Computed values

1. rhombohedral Zr4C3N (#166): phonons alone in r²SCAN, at 300 K r2SCAN electron mean free path at room temperature, including any spin-orbit correction 16.3 nm, phonon contribution to the electrical resistivity at room temperature 14.06 μΩ-cm
2. hexagonal InZnSc (#186): phonons alone in r²SCAN, at 300 K r2SCAN electron mean free path at room temperature, including any spin-orbit correction 26.2 nm, phonon contribution to the electrical resistivity at room temperature 17.43 μΩ-cm
3. orthorhombic ZnTi3O (#63): phonons alone in r²SCAN, at 300 K r2SCAN electron mean free path at room temperature, including any spin-orbit correction 3.2 nm, phonon contribution to the electrical resistivity at room temperature at the r2SCAN level, with any spin-orbit coupling (SOC) correction included 44.82 μΩ-cm
4. orthorhombic ScC (#62): phonons alone in r²SCAN, at 300 K r2SCAN electron mean free path at room temperature, including any spin-orbit correction 3.2 nm, phonon contribution to the electrical resistivity at room temperature at the r2SCAN level, with any spin-orbit coupling (SOC) correction included 127.43 μΩ-cm
5. hexagonal Zr5GeSb3 (#193): the Boltzmann equation for a metal (on r²SCAN's electron-phonon coupling, with PBEsol's spin-orbit correction) r2SCAN electron mean free path at room temperature, including any spin-orbit correction 4.6 nm, phonon contribution to the electrical resistivity at room temperature 64.89 μΩ-cm, r2SCAN square-wire resistivity ρ (w = 8 nm, T = 300 K, any SOC correction included) 64.7 μΩ-cm, electron Drude lifetime τD at room temperature from r2SCAN, with spin–orbit correction if any 10.6 fs, r2SCAN electrical resistivity anisotropy ratio (max/min, including any SOC correction) 1.87, lowest principal value of ρe-ph at room temperature from r2SCAN with any correction for spin-orbit interaction 44.79 μΩ-cm
6. orthorhombic Zn6Sr5 (#65): phonons alone in r²SCAN, at 300 K r2SCAN electron mean free path at room temperature, including any spin-orbit correction 4.7 nm, phonon contribution to the electrical resistivity at room temperature at the r2SCAN level, with any spin-orbit coupling (SOC) correction included 42.00 μΩ-cm
7. Y2ZnTe (Cmcm): the Boltzmann equation for a metal (on r²SCAN's electron-phonon coupling, with PBEsol's spin-orbit correction) r2SCAN electron mean free path at room temperature, including any spin-orbit correction 3.1 nm, phonon contribution to the electrical resistivity at room temperature at the r2SCAN level, with any spin-orbit coupling (SOC) correction included 77.37 μΩ-cm, r2SCAN square-wire resistivity ρ (w = 8 nm, T = 300 K, any SOC correction included) 84.8 μΩ-cm, electron Drude lifetime τD at room temperature from r2SCAN, with spin–orbit correction if any 7.5 fs, electrical resistivity anisotropy ratio (max/min) 1.63, smallest principal value of the phonon-limited resistivity tensor at room temperature 65.75 μΩ-cm
8. orthorhombic GaTi2Si3 (#38): phonons alone in r²SCAN, at 300 K r2SCAN electron mean free path at room temperature, including any spin-orbit correction 12.3 nm, phonon contribution to the electrical resistivity at room temperature 18.52 μΩ-cm